Simulation summary

mBEEF run on YClIBr in C2 finished: mean electron effective mass = 1.86 m_e